1. As4SiS8 (F-43m), at 2 GPa: PBEsol+D3 calculated smallest direct gap 1.724 eV
2. Ga3AlP2As2 (Fmm2), +3.6% shear strain between [010] and [001]: DFT-LDA calculated smallest direct gap 1.150 eV